Computed values

the reaction Cu(CH3CH(CH2)CH3)* + H* → Cu* + CH3CH(CH3)CH3* on Al-terminated θ-CuAl2(001) was studied in RPBE//rev-vdW-DF2 (remark: a lower minimum lies just before the saddle), where its E_a relative to separately adsorbed reactants equals 0.74 eV.

An oxygen vacancy in ordered Hf0.5Zr0.5O2 (space group Pc) (on the O sublattice with 2 Hf and 2 Zr neighbours, average bond length 2.19 Å, total magnetization 0 μB for q = 0 and 1 μB for q = -1, in a metastable structure at q = 0) was studied in HSE (remark: such energies were too low in their lab check), where its vertical optical ionization energy, electron to the conduction band, initial charge state -1 equals 1.38 eV.

The band of the bend of OH bonded to Ga and In (the highest in wavenumber of 3 such; one mode per cell) on amorphous InGaZnO4 with 6.9 OH per nm² (1.2 nm² cell) was studied in r2SCAN+rVV10 (remark: such values missed their lab check in r2SCAN+rVV10; one small patch, and a learned potential made the glass), where its ω_harm equals 1053 cm-1 and its harmonic wavenumber ν̃ of the deuterated analogue (D instead of H) equals 779 cm-1.

Within rev-vdW-DF2, PH3 on the Al/Rh-terminated (110) surface of RhAl (remark: this method missed its lab check on binding energies) is found to have an adsorption free energy in the harmonic approximation at 200 °C and 10 Pa of -0.42 eV, an adsorption free energy in the harmonic approximation at 300 °C and 10 Pa of -0.19 eV and an adsorption free energy in the harmonic approximation at 400 °C and 10 Pa of 0.03 eV.

Hf-doped rutile TiO2 (1 Hf replacing Ti in 8 formula units) ((001) film, -2% biaxial strain, space group C2/m, ideal rutile axes with a ≤ b) was studied in LDA (remark: the same calculation in r2SCAN+rVV10 missed its lab check; r2SCAN+rVV10 missed a lab check of how strain shifts anatase's soft mode; undoped rutile TiO2 comes out much too soft), where its soft phonon frequency for polarization along a equals 46 cm-1, its frequency of the b-polarised soft phonon equals 46 cm-1, its soft-mode frequency along the c axis equals 76 cm-1, its relative contribution of the soft mode to the lattice dielectric constant along a equals 0.44, its relative contribution of the soft mode to the lattice dielectric constant along b equals 0.44 and its fraction of the c-axis ionic permittivity due to the soft mode equals 0.45.

A surface Rh atom (bonded to 9 Rh, and to Si of the adsorbate; 0.1 Å above the adsorbate-free surface's top heavy atom; one of 2 alike) beside reacted SiH2I2 (split into SiH (on Rh), H (on Rh) and 2 × I (on Rh)) on bare (111)-oriented rhodium surface (coverage = 1.01/nm2) was studied in r2SCAN ΔSCF on r2SCAN+rVV10 geometries (remark: its lab check passed, but had no case like this; other products may be lower), where its Rh 3d5/2 core-level binding energy relative to E_F (calibrated against one experimental peak) equals 306.82 eV, its E_B(Rh 3d5/2) − E_B(substrate Rh 3d5/2) equals -0.40 eV, its initial-state contribution to the substrate-referenced rhodium 3d5/2 binding-energy shift equals -0.60 eV and its final-state (screening) contribution to the Rh 3d5/2 binding energy shift from the substrate line equals 0.20 eV.

Within r2SCAN+rVV10, the band of the antisymmetric Si-N stretch of NH bonded to two Si (one mode per cell) at the reacting site after the step N-H* + SiMe3(NMe2) → N-SiMe3* + HNMe2 on fully passivated Si(100)-2×1 with one NH2 on each dimer atom along one side of the row and one H on each along the other (cell area 1.2 nm²) (remark: the product may have lower forms) is found to have an ω_harm of 953 cm-1.

Within ωB97M-V//ωB97X-D3(BJ), the gas-phase dissociative ionization e⁻ + Hacac → CH3C(OH)CHCO + CH3⁺ + 2 e⁻ (parent molecule: acetylacetone (enol)) is found to have a thermochemical threshold at 0 K of 13.54 eV.

Within DD-RSH-CAM + a hydrogenic model with r2SCAN's band mass, niobium at the tin position in α-tin(II) oxide (space group P4/nmm) (remark: an unsure finite-size correction; less sure for a partly filled d or f shell; the host's gap may be too wide; this method missed its lab check) is found to have a (0/1+) level relative to the valence band maximum of 0.49 eV and a (0/1+) level's depth below the conduction band minimum of 0.01 eV.

Within HSE, an oxygen vacancy in sinoite (disilicon dinitride oxide) (lowest-energy structure taken separately for each charge) (remark: not checked against measurements) is found to have a lowest eigenvalue of the elastic dipole tensor in charge state 0 (positive for lattice expansion) of -18.4 eV, a second-largest principal component of the elastic dipole tensor for charge state 0 (positive if the defect expands the lattice) of -5.9 eV and a highest principal component of the elastic dipole tensor, P_max (charge state 0, positive for expansion of the host) of -3.4 eV.

Interstitial F next to interstitial F in monoclinic HfO2 (space group P21/c) (charge -2, atom: O with 3 Hf at 2.06 to 2.12 Å, 1 F at 2.25 Å and 2 O at 2.46 to 2.67 Å, 2.3 Å from the defect) was studied in PBEsol ΔSCF on r2SCAN geometries (remark: such values missed their lab check), where its O 1s binding energy shift with respect to the corresponding site in the pristine bulk equals -0.67 eV and its O 1s core-level binding energy shift relative to the average over O sites in the perfect crystal equals -0.91 eV.

Within ωB97M-V//ωB97X-D3(BJ), removal of one neutral hydrogen atom from InHBr2⁺ in vacuum to leave InBr2⁺ (remark: not checked against measurements) is found to have a 0 K dissociation energy of 0.76 eV.

the gas-phase dissociative ionization e⁻ + CuCp(SMe2) → CuCp + Me2S⁺ + 2 e⁻ was studied in PBE0-D3(BJ)//ωB97X-D3(BJ) (remark: not checked against measurements), where its thermochemical threshold at 0 K equals 10.12 eV.

Within GGA-PBEsol, ScPdGa (space group Pnma) (crystal structure from r2SCAN, cell edges b, a, c in order of increasing length) is found to have a ρλ along the a axis at constant λ of 9.31 ×10⁻¹⁶ Ω m², a product of bulk resistivity and electron mean free path for current along b, with constant mean free path of 13.4 ×10⁻¹⁶ Ω m², a (ρ₀λ)_c, constant mean free path of 21.2 ×10⁻¹⁶ Ω m² and a ρ_0λ from the directionally averaged conductivity in the constant-mean-free-path approximation of 13.1 ×10⁻¹⁶ Ω m².

Within LDA, P42/nmc-phase ZrO2 whose cation sites are 6.25% Sr and whose O sites are 3.12% vacant, the vacancies compensating the dopant (Zr30Sr2O62 SQS supercell, one configuration, matched to the polar phase's (111) plane at -2% biaxial strain, own lowest-energy orientation) (remark: not checked against measurements) is found to have a ⟨ε_∞⟩ of 5.44.

Zr occupying the Si lattice site at a (4,4)-type quadruple Shockley fault lying in the (0001) plane of carborundum (SiC) (space group P6_3mc) (4H polytype, Zhdanov notation read towards the Si face, charge state 0) was studied in HSE06 on r2SCAN geometries (VASP) (remark: not checked against measurements), where its segregation energy E_seg from a cubic site in the bulk to the site nearest the stacking-fault plane (negative values indicate attraction) equals 0.241 eV and its energy of segregation from the cubic site of the bulk crystal to the preferred site close to the fault (negative when bound) equals 0.012 eV.

Within LAK on r2SCAN geometries, an O atom (bonded to 3 In; 2.86 Å from the defect) at interstitial H (charge -1; as a hydroxyl; nearest metals In at 2.6 Å, In at 2.7 Å, In at 2.8 Å, In at 2.8 Å and In at 3.1 Å) in amorphous In2O3 (remark: such values missed their lab check; a learned potential made the glass; it may ionize in a larger cell; metals trap two of the electrons, and in HSE06 such forms are almost never as stable as charge +1; includes a lasting rearrangement of the glass) is found to have a ¹⁷O quadrupolar coupling constant C_Q of 5.66 MHz.

Within HSE, interstitial fluorine complexed with a single vacancy in diamond-cubic germanium (μ_tot(q = 0) = 1 μB, μ_tot(q = -1) = 2 μB) (remark: the spin is unsure; such values missed their lab check) is found to have a structural relaxation energy of the q = 0 state from the atomic positions of the q = -1 state of 0.10 eV, a S (q = 0, from the q = -1 geometry) of 12, an effective phonon energy ħΩ in charge state 0, along the 0/-1 configuration coordinate of 9 meV, a structural relaxation energy of the q = -1 state from the atomic positions of the q = 0 state of 0.12 eV, a S (q = -1, from the q = 0 geometry) of 14 and an effective phonon energy ħΩ in charge state -1, along the 0/-1 configuration coordinate of 9 meV.

An O atom (bonded to 2 In and 1 Ga; 2.97 Å from the defect) at an O vacancy holding one H (charge +1; as H on metal; the missing O was bonded to 2 In and 1 Ga; nearest metals In at 2.0 Å, In at 2.4 Å, Ga at 2.4 Å, Ga at 3.2 Å and Zn at 3.5 Å) in amorphous In-Ga-Zn oxide (In:Ga:Zn = 3:1:2) was studied in r²SCAN (remark: not checked against measurements; a learned potential made the glass; without the cell's charged background, about 0.2 eV higher per unit of positive charge; with the core hole its sign may differ), where its initial-state O 1s core-level shift (CLS) from the mean O binding energy in the defect-free film equals 0.07 eV and its initial-state contribution to the O 1s binding energy shift, referenced to the same atom with no defect present equals -0.01 eV.

Within r2SCAN+rVV10, a (10-10) slab in vacuum with 6 cation layers cleaved from bulk wurtzite GaN (space group P6_3mc) (2×1 slab model with a 33 Å² cross section, 3 HF added to each of its two faces) (remark: not checked against measurements) is found to have a surface energy per unit area (mean of both faces, relative to the crystal and free HF at 0 K) of -1.0 J/m2, an energy with respect to bulk wurtzite (P63mc) and gas-phase HF at 0 K of -166.4 meV per cation and an integral adsorption energy per HF, starting from the uncovered film (negative for exothermic uptake) of -2.106 eV.

Within r2SCAN+rVV10, SiH(NMe2)3 adsorbed on α-cristobalite SiO2(101) with 2.4 OSiMe3 and 2.4 OH per nm² (molecularly adsorbed at 0.61 per nm²) (remark: distant slab atoms move, so it may depend on the cell's size; one of several forms of this termination) is found to have a length of the shortest O-H···N H-bond, measured from the surface H atom to the acceptor of 1.69 Å, a maximum change in Si–N bond length upon adsorption of 0.047 Å, a maximum change in C–N bond length upon adsorption of 0.025 Å and a maximum change in C–H bond length upon adsorption of -0.010 Å.

Within optB88-vdW//rev-vdW-DF2, the dissociation of adsorbed SiClI2 into adsorbed SiI2 and Cl on the Ni/Si-terminated NiSi(111) surface (remark: the same calculation in rev-vdW-DF2 missed its lab check) is found to have a reaction barrier measured from the adsorbed reactant of 0.21 eV.

Within r²SCAN, Zn_Ga at the Ga core of the 90° Shockley partial dislocation in gallium monophosphide (GaP) (space group F-43m) (Burgers vector 1/6⟨112⟩, line along ⟨110⟩, glide plane (111), core structure: glide set, with the double-period reconstruction, one defect per 15.4 Å of line) (remark: this method missed its lab check in Si; includes the potential of a charged line, which depends on the cell) is found to have a binding energy to the dislocation (positive = attractive) at a Fermi level 0.45 eV above the VBM of 0.84 eV and a binding energy to the dislocation (positive = attractive) at a Fermi level 1.27 eV above the VBM of -0.08 eV.

Within r2SCAN+rVV10, a shorted capacitor of polar (Pca21) Hf0.5Zr0.5O2 (001) between Si-ended CoSi2(001) electrodes (4 cation planes thick, ordered alloy, fluorite-type CoSi2 strained to fit the film, abrupt single-domain model, polarization counted from cubic fluorite, at the interface that the polarization points away from) (remark: not checked against measurements; the electrode is strained by up to 5.1%) is found to have an areal density of Hf(film)–Si(electrode) contacts of 11.4 per nm², a shortest distance from a film hafnium atom to an electrode silicon atom of 3.20 Å and an interatomic distance averaged over Hf(film)···Si(electrode) contacts of 3.31 Å.

Within r2SCAN + transition-state theory with a kT/h prefactor, the •Ge≡O3 defect near the GeO2/Ge(001) interface (3.7 Å into the amorphous GeO2 from interface 2, total charge 0, reaction: Ge-H + H′2 → Ge-H′ + HH′) (remark: one path at one site in one model; not checked against measurements) is found to have a log10(k_f/s⁻¹) with zero-point energy correction at 125 °C of -27.4 and a log10(k_f/s⁻¹) with zero-point energy correction at 400 °C of -10.7.

an isolated pair of neutral Co and Zn atoms (lowest electronic state found, head-on collision, by centre-of-mass energy) was studied in scalar-relativistic Hartree-Fock (remark: not checked against measurements), where its r_min at 3 eV equals 2.000 Å, its r_min at 10 eV equals 1.570 Å, its r_min at 30 eV equals 1.272 Å, its r_min at 100 eV equals 0.988 Å, its r_min at 300 eV equals 0.755 Å and its r_min at 1000 eV equals 0.533 Å.

interstitially incorporated Ru in amorphous ZrO2 (average of the lowest-energy sites of the cells) was studied in DD-PBE0 on r2SCAN geometries (remark: not checked against measurements; a learned potential made the glass), where its (3+/4+) level relative to the valence band maximum equals 2.12 eV, its (2+/3+) level relative to the valence band maximum equals 2.75 eV, its (1+/2+) level relative to the valence band maximum equals 3.65 eV, its (0/1+) level relative to the valence band maximum equals 3.89 eV and its (1-/0) level relative to the valence band maximum equals 4.65 eV.

Within PBE0-D3(BJ)//ωB97X-D3(BJ), the gas-phase reaction Ru(chd)(CO)2 + Si(NH2)4 → RuH(NHSi(NH2)3)(chd)(CO)2 (second reactant: a molecular model of an amino group; surface modeled: silicon nitride; chd: 1,3-cyclohexadiene) (remark: not checked against measurements; a species has a lower, rearranged form; the path may end in a higher isomer of the product) is found to have a ΔH of reaction at 298 K of 30.4 kJ mol⁻¹.

Within RPBE molecular dynamics, one impact of a neutral 30 eV Ar atom on (0001) surface of graphite (incident along the normal, aimed at a point 0.1 Å from the middle of the widest gap between the top atoms, on a line that passes 1.32 Å from C at the top and 1.36 Å from C at the top, slab at 0 K) (remark: not checked against measurements; the slab relaxed to another structure in this functional; one trajectory, not a mean) is found to have a maximum depth reached by the incident Ar (zero at the highest slab atom, positive into the slab) of -0.75 Å and a greatest recoil energy of any of the slab's atoms of 2.75 eV.

Within LDA on r2SCAN+rVV10 geometries, a ferroelectric Pca2_1 Hf0.5Zr0.5O2(111) film sandwiched between Ru(0001) electrodes under short-circuit conditions (6 cation planes thick, ordered alloy, hcp Ru strained to fit the film, abrupt single-domain model, polarization counted from cubic fluorite, with 1/2 O removed and 1/2 N added for each outermost cation at its top interface, at the top electrode) (remark: the same calculation in r2SCAN+rVV10 missed its lab check; includes any change in the interface's bonding) is found to have a Φ_n(P away from electrode) − Φ_n(P toward electrode) of 0.04 eV.

Within RPBE//r2SCAN+rVV10, the removal of one surface atom as RuOCl4(g) on Cl/O/Ru(0001) coadsorption system (7.9 Cl/nm² added to 1/4 ML of hcp-site O in a 2×2 pattern) (1.01 nm² surface cell) (remark: not checked against measurements; an upper bound) is found to have an E_rem, lowest value among the sites found, any ligands sourced from the surface of 3.97 eV.

Within r²SCAN, iron at the scandium position in scandium trialuminide (Al3Sc) (space group Pm-3m) is found to have a Fe Bader charge of -0.33 e, a Fe magnetic moment of 2.71 μB, a relaxation volume of -8.8 Å^3 and a d_min(Fe-Al) of 2.81 Å.